Calculated properties

PBE0-D3(BJ) on a saddle from the learned potential OrbMol-v2 predicts that the gas-phase ligand exchange Cu(P(CH3)3)Cp + AlH3 → CuH(P(CH3)3) + AlH2Cp (remark: not checked against measurements; DFT didn't confirm this saddle) has a relative electronic energy of the singlet TS for step 1 of 2 (separated reactants taken as zero) of -70.7 kJ/mol.

PW6B95-D3(BJ) on a saddle from the learned potential OrbMol-v2 predicts that the homogeneous gas-phase silylation step MoF6 + SiH4 → Mo(SiH3)F5 + HF (remark: not checked against measurements; DFT didn't confirm this saddle) has an electronic energy of the singlet transition state relative to the separated reactants of 169.7 kJ/mol.